First-principles data

At the PET-OMAD-S (machine-learned potential) level, Ba2Ir2BGe2 [C2/m, no. 12] shows an energy of formation of -0.59 eV/atom.
At the DFT-PBEsol level, an I dopant on a Cl site (I_Cl) (3-fold site) in CsBeCl3 [C2/m, no. 12] (1 out of 18) shows a substitution energy of 1.16 eV.
At the HISS level, a (010) slab of Ba5Bi2O2 [C2/m, no. 12] (t_film = 11.1 Å) shows an ionization energy of 2.42 eV.
According to r²SCAN+SOC, Te substituting for Sb in InGaAsSb [P2221] (1 in 8) (remark: doubtful: it includes the strain energy of another functional's geometry) has a substitution energy of 0.14 eV.
At the DFT-r2SCAN level, Lu substituting for Sr in LiSrP [P-6m2] (1 in 8) shows a lattice constant a of 4.246 Å, a lattice constant c of 4.189 Å, a mean distance from the doped site to its 12 nearest neighbours of 3.127 Å and a change in volume per atom of -3.120 %.
At the DFT-PBEsol level, a neutral Cu antisite on the Ti site (Cu_Ti) in TiCuAl6 [Cmmm, no. 65] (32-atom simulation cell, with respect to the elemental phases) shows a defect formation energy of 1.64 eV.
At the PET-MAD-S 1.6 (machine-learned potential) level, Rb2TeBr4I2 [I4/m, no. 87] shows a bulk modulus of 11 GPa.
According to DFT-r2SCAN, a (010) slab of monoclinic double perovskite Sr2ScNbO6 (t_film = 8.5 Å) has an ionization energy of 6.12 eV.
At the vdW-DF3-opt2 level, a (001) slab of WPtAu [P4/nmm, no. 129] (t_film = 12.3 Å) (remark: doubtful: it includes the strain energy of another functional's geometry) shows a surface energy of 1.05 J/m2.
At the HISS level, the (110) surface of Zr3Ag5 [P4/mmm] (9.4 Å film) (remark: doubtful: it includes the strain energy of another functional's geometry) shows a surface energy of 1.30 J/m2.
At the PBEsol+U level, a Cd dopant on a Na site (Cd_Na) in Na2Ba2UO2S4 [P-1, no. 2] (25% Cd substitution) shows a net spin moment of the cell of 1 μB and a largest spin moment on one atom of 1.094 μB.
At the DFT-r2SCAN level, a Zn dopant on a Ga site (Zn_Ga) in Pd5GaP [P4/mmm, no. 123] (1 out of 4) shows a density of states within about 0.4 eV of the Fermi level of 0.202 states/eV per atom.